pair of neutral H and Y atoms in vacuum, putative electronic ground state by scalar-relativistic r2SCAN -> energy of the highest occupied orbital at an internuclear distance of 0.05 Å -3.26 eV, energy of the highest occupied orbital at an internuclear distance of 0.07 Å -3.25 eV, energy of the highest occupied orbital at an internuclear distance of 0.1 Å -3.22 eV, energy of the highest occupied orbital at an internuclear distance of 0.125 Å -3.18 eV, energy of the highest occupied orbital at an internuclear distance of 0.15 Å -3.16 eV, energy of the highest occupied orbital at an internuclear distance of 0.2 Å -3.15 eV
amorphous In-Zn-O with In:Zn = 1:5, Zn atom (neighbours O at 2.06, 2.07, 2.07, 2.11 and 2.23 Å; nearest metal Zn at 2.81 Å; 4.23 Å from the defect) at an O vacancy (charge +1; the missing O was bonded to 3 In; nearest metals In at 2.0 Å, In at 2.0 Å, In at 2.2 Å, Zn at 3.2 Å and Zn at 3.2 Å) by HSE06 on r2SCAN geometries (remark: not checked against measurements; a learned potential made the glass; it may ionize in a larger cell; the isotropic part lacks core polarization; this form is never the stable one in HSE06) -> ⁶⁷Zn Fermi contact coupling constant 8.2 MHz, smallest-magnitude principal value of the ⁶⁷Zn hyperfine tensor 7.6 MHz, principal ⁶⁷Zn hyperfine coupling constant of intermediate magnitude 7.8 MHz, zinc-67 principal hyperfine parameter A of largest magnitude 9.3 MHz
NiCaGe in P4/nmm, crystal structure from r2SCAN by LAK + Boltzmann transport with a constant relaxation time (remark: the same calculation in r2SCAN missed its lab check on Hall coefficients for a constant mean free path; so anisotropic that a polycrystal's value can lie far from the mean) -> weak-field ordinary Hall coefficient at 295 K with the magnetic field along the a axis 2.04 ×10⁻¹⁰ m³/C, low-field ordinary Hall coefficient R_H at 295 K for B ∥ c 1.97 ×10⁻¹⁰ m³/C, 295 K ordinary Hall coeff. (low field, avg. over directions, − for electrons, + for holes) 2.02 ×10⁻¹⁰ m³/C
the reaction Mo(N(CH3)2)4* → Mo(N(CH3)2)3* + N(CH3)2* on Mo/N-terminated β-Mo2N(001) by RPBE//rev-vdW-DF2 -> intrinsic activation energy of the surface step, from the adsorbed reactant 0.14 eV, transition-state energy relative to the gas-phase reactant -0.33 eV
amorphous In-Ga-Zn-O (In:Ga:Zn = 3:1:2), O atom (bonded to 3 In and 1 Zn; 2.55 Å from the defect) at interstitial H (charge -1; as a hydroxyl; nearest metals Zn at 2.4 Å, Zn at 2.4 Å, Zn at 2.5 Å, In at 2.8 Å and In at 2.9 Å) by DFT (r2SCAN) (remark: not checked against measurements; a learned potential made the glass; metals trap two of the electrons, and in HSE06 such forms are almost never as stable as charge +1; without the cell's charged background, about 0.2 eV higher per unit of positive charge; with the core hole its sign may differ) -> initial-state ΔBE(O 1s) vs. the O mean in the defect-free film -0.57 eV, ΔE_B(O 1s, initial state) with respect to the same site in the defect-free cell -0.49 eV
reduced-density amorphous InGaZnO4 (ρ = 5.24 g cm⁻³), nearest metal to an H on metal at an O vacancy holding two H (charge 0) by HSE06 on r2SCAN geometries (remark: such values missed their lab check; a learned potential made the glass; some sites include a lasting rearrangement of the glass) -> absolute ⁷¹Ga C_Q (mean of 8 sites where that metal is Ga) 18.1 MHz, ⁷¹Ga QCC magnitude (C_Q), min. of 8 sites where the metal is Ga 12.7 MHz, maximum absolute ⁷¹Ga quadrupolar coupling constant C_Q among 8 sites where that atom is Ga 27.2 MHz, standard deviation (1σ) of the magnitude of the ⁷¹Ga quadrupolar coupling constant C_Q over 8 sites where that atom is Ga 5.3 MHz
α-phase Al2O3(0001) surface after hydroxylation, with an areal density of bridging OH of 15.3 nm⁻², reaction O-H* + SiMe3(OMe) → O-SiMe3* + MeOH (first ligand exchange), A = 1.37 nm² per surface cell by r2SCAN+rVV10 (remark: not checked against measurements) -> E_ads before reaction (negative = bound) -0.73 eV, energy of reaction between isolated reactants and isolated products 1.58 eV, E(separated products, best site found) − E(separated reactants) -0.04 eV, reaction energy ΔE, separated reactants → adsorbed products (before desorption) 0.84 eV, E_des of the gaseous product 0.74 eV
amorphous In-Ga-O with In:Ga = 1:5, Ga atom (neighbours O at 1.96, 2.02, 2.04, 2.06 and 2.23 Å; H at 1.61 Å; nearest metal Ga at 2.99 Å; 1.61 Å from the defect) at interstitial H (charge -1; as H on metal; nearest metals Ga at 1.6 Å, Ga at 2.6 Å, Ga at 3.1 Å, Ga at 3.2 Å and Ga at 3.3 Å) by DFT (r2SCAN) (remark: not checked against measurements; a learned potential made the glass; usually not the lowest form at this charge; without the cell's charged background, about 0.2 eV higher per unit of positive charge; with the core hole its sign may differ) -> initial-state ΔBE(Ga 1s) vs. the Ga mean in the defect-free film -0.31 eV, ΔE_B(Ga 1s, initial state) with respect to the same site in the defect-free cell -0.79 eV
indium phosphide, iron atom occupying an indium lattice site, neutral charge state, spin moment 5 μ_B, defect density 1×10²⁰ cm⁻³ by r2SCAN + T-matrix and Boltzmann transport (remark: this method missed its lab check; leaves out scattering by the defect's spin or reorientation) -> mean defect-induced phonon scattering rate at 0.5 THz 0.025 ns⁻¹, mean defect-induced phonon scattering rate at 1 THz 0.59 ns⁻¹, mean defect-induced phonon scattering rate at 1.5 THz 4.8 ns⁻¹, mean defect-induced phonon scattering rate at 2 THz 25 ns⁻¹, mean defect-induced phonon scattering rate at 3 THz 82 ns⁻¹
gas-phase reaction Ag(dmap) → Ag + dmap, dmap: 1-dimethylamino-2-propoxo by ωB97M-V//PBE0-D3(BJ) in PySCF (remark: not checked against measurements) -> BDE at 298 K 222.9 kJ/mol
gas-phase reaction CoCp2 + SiH(NH2)3 → CoHCp + Si(NH2)3(cyclo[CHCHCHCHCH]), second reactant: a molecular model of a hydride on nitride; surface modeled: silicon nitride by transition-state theory with Eckart tunneling on ωB97M-V//ωB97X-D3(BJ) (remark: not checked against measurements; another of the model's groups binds in the highest saddle, which may lie too low; needs a change of spin, so may be far slower) -> log10 of the reaction probability per collision (100 °C, quartet path, high-pressure limit) -19.5, log10 of the reaction probability per collision (200 °C, quartet path, high-pressure limit) -16.7, log10 of the reaction probability per collision (300 °C, quartet path, high-pressure limit) -14.9, log10 of the reaction probability per collision (400 °C, quartet path, high-pressure limit) -13.6
gas-phase dissociation GeMe2Cl⁻ → GeMe2⁻ + Cl by ωB97M-V//ωB97X-D3(BJ) (remark: not checked against measurements) -> reaction energy for dissociation at 0 K 4.69 eV
Ga2O3 (amorphous), O atom (bonded to 3 Ga; 3.97 Å from the defect) at an O vacancy holding two H (charge 0; as two H on metals; the missing O was bonded to 3 Ga; nearest metals Ga at 1.7 Å, Ga at 1.9 Å, Ga at 2.1 Å, Ga at 2.9 Å and Ga at 3.2 Å) by HSE06 on r2SCAN geometries (remark: such values missed their lab check; a learned potential made the glass) -> C_Q(¹⁷O) 6.20 MHz
beta-Si3N4 in P63/m, P on Si's site next to Ti on Si's site, charge +1, C1 symmetry by HSE06 at r2SCAN's lattice -> interatomic distance d_P–N from the defect P, averaged over 4 adjacent N atoms 1.648 angstrom
hydroxylated (-111) surface of monoclinic HfO2 with 2.3 terminal and 2.3 bridging OH groups per nm², C atom (bonded to 3 H and N; one of 8 alike) of intact adsorbed Zr(NMe2)4, 0.76 nm⁻² coverage by r2SCAN on r2SCAN+rVV10 geometries (remark: at best metastable, as a reacted form is lower) -> Q_Bader of C (ground state) 0.32 e, Bader charge of C with the core hole (hole charge included) -0.80 e, Bader electrons gained by the adsorbate upon core-hole creation (overestimates the charge transfer) 0.15, highest minus lowest initial-state C 1s core-level shift (CLS) among like atoms 0.89 eV
ZnO in the wurtzite structure, (0001)-oriented film, -2% biaxial strain by DFT (r2SCAN) (remark: not checked against measurements) -> basal-plane static dielectric constant at fixed strain 8.51, static dielectric constant along c at fixed strain 9.23
a-SiO2 with an OH site density of 4.1 sites/nm², reaction O-H* + LaCp3 → O-La(C5H5)2* + CpH (LaCp3 = tris(cyclopentadienyl)lanthanum), A = 1.45 nm² per cell by r2SCAN+rVV10 (remark: not checked against measurements; one patch of a glass that a learned potential made; the slab has a lower form) -> ΔE_rxn (separated reactants → adsorbed products) -1.57 eV, ΔE, separated reactants → separated products -0.90 eV, product desorption energy 0.67 eV
reaction CF3CF=CH2(g) → CF3CCH2(g) + F(g), parent molecule: 2,3,3,3-tetrafluoropropene by r2SCAN-D4//ωB97X-D3(BJ) (remark: not checked against measurements) -> bond dissociation energy D_0 5.14 eV
pair of neutral Kr and W atoms in vacuum, head-on approach along the lowest potential curve found, at the stated c.m. energy by scalar-relativistic LDA (remark: not checked against measurements; lacks spin-orbit coupling, which matters here) -> classical turning point at 1 eV 2.240 angstrom, classical turning point at 3 eV 1.988 angstrom, classical turning point at 10 eV 1.724 angstrom, classical turning point at 30 eV 1.470 angstrom, classical turning point at 100 eV 1.178 angstrom
pair of neutral Nb and Xe atoms in vacuum, lowest electronic state found, relative to the separated-atom limit by scalar-relativistic Hartree-Fock (remark: not checked against measurements) -> V(r = 1.4 Å) 66.81 eV, V(r = 1.5 Å) 47.05 eV, V(r = 1.6 Å) 33.26 eV, V(r = 1.8 Å) 16.76 eV, V(r = 2 Å) 8.451 eV, V(r = 2.2 Å) 4.240 eV
elementary step CH3OH* + I* → CH3O* + HI* on Mo(110) by rev-vdW-DF2 (remark: this method missed its lab check) -> E_a relative to separately adsorbed reactants 1.26 eV
Si substituting for Co at the coincidence interface of B20 CoSi(001) with two sheets of graphene, one antisite atom per 0.77 nm², matched at 4:15 surface cells, rotated by 15°, graphene strained by 0.8% and -3% by r2SCAN+rVV10 (remark: not checked against measurements; an idealized interface, with no sites tried inside the graphene; may not be fully relaxed; the host has moments that may be an artifact; the interface was relaxed in a higher electronic state) -> E_seg^FS, antisite from bulk CoSi to the CoSi fracture surface (negative = binding) -2.48 eV
bare C54-TiSi2(001) versus amorphous Si3N4 with 4.3 NH2 and 4.3 NH per nm², initial uptake of MoF6 with no inhibitor, precursor gas at 10 Pa by transition-state theory on optB88-vdW//r2SCAN+rVV10 (no better than guessing on published processes) (remark: r2SCAN+rVV10 missed its lab check on sticking probabilities; first steps on ideal surfaces, not a film's selectivity; one patch of a glass that a learned potential made; the slab has a lower form; this approach missed its lab check on selectivity; uptake on TiSi2(001) may be too high) -> orders of magnitude in uptake-rate ratio, TiSi2(001) over Si3N4, at 250 °C 0.5, orders of magnitude in uptake-rate ratio, TiSi2(001) over Si3N4, at 400 °C 1.8
gaseous Ge(OH)(dmap), name: (1-dimethylamino-2-propoxo)(hydroxo)germanium by ωB97M-V without VV10//ωB97X-D3(BJ) (remark: not checked against measurements) -> mean static electronic polarisability 16.4 Å^3